{"compound": "GaS", "space_group": "P63mc", "system": "sheet, 2 monolayers", "method": "MS2", "remark": "doubtful", "harmonic mean of the directional hole effective masses [m_0]": 4.858}